DFT results

Measurements on IRb (Fm-3m) at ambient pressure find an electron mass of 0.72 m_e (polaron mass, cyclotron resonance). According to rSCAN, rock-salt IRb [Fm-3m, #225] (at 1.5 GPa) has a conduction-band effective mass of 0.33 m_0.
At the DFT (PBE) level, Cs2LaO8Ta2 [P4/mmm, #123] (+1.6% uniaxial strain along [100], other dimensions held) shows an average distance from each atom to its closest neighbor of 2.321 Å, a smallest first-neighbour distance of cesium of 3.276 Å and a longest Cs–neighbour distance in the first coordination sphere of 3.392 Å.
According to HSE03, a 2D slab of GeTe (+0.5% biaxial strain in its plane) has a calculated bandgap of 0.8 eV.
At the PET-OMat-S (machine-learned potential) level, Al3GaMgO8Zn [R3m, #160] (+0.8% biaxial strain in the (0001) plane) shows a total energy per atom referenced to zero strain of 1.522 meV/atom and a mean biaxial stress (tension positive) of 3.001 GPa.
At the PET-OMat-S (machine-learned potential) level, Co3Mn [P4/mmm, #123] (remark: without LO-TO splitting) shows a highest Γ-point phonon frequency of 260 cm-1.
At the optB88-vdW level, Sn3SiGe4 [P3m1] (-3.6% biaxial strain in the (11-20) plane) shows a total energy per atom referenced to zero strain of 25.94 meV/atom and a mean biaxial stress (tension positive) of -4.154 GPa.
According to SevenNet-l3i5 (machine-learned potential), LiNaTe4Y2 [Cm, #8] has a lowest q = 0 optical phonon frequency ν_opt (minus sign if imaginary) of 37.91 cm-1.
According to r2SCAN meta-GGA, GaIn3Se4 [P3m1, #156] has a calculated smallest valence-to-conduction band gap at the same k-point of 0.734 eV.